{"compound": "orthorhombic CaHF (calcium hydride fluoride)", "space_group": "Pnma", "system": "gap: HSE06, wavelength: 589, thickness: 500", "method": "r2SCAN+rVV10", "calculated Kane energy at the minimum direct band gap [eV]": 0.66}
{"compound": "α-LiNOSi", "method": "HSE06", "calculated direct gap E_g^dir [eV]": 7.29}